First-principles data

antifluorite Rb2S (space group Fm-3m), at 4 GPa by WC -> computed band gap 2.4 eV
BeHgS2 (beryllium mercury sulfide) (space group No. 160), +1.2% uniaxial strain along [0001] by HSE06@PBE -> computed band gap 1.8 eV
brucite H2MgO2 (space group No. 164), +2% biaxial strain in the (0001) plane by GW (G0W0@LDA) -> computed band gap 7.4 eV
Al2GaNP2 (space group No. 119) by HSE06@PBE -> computed band gap 1.2 eV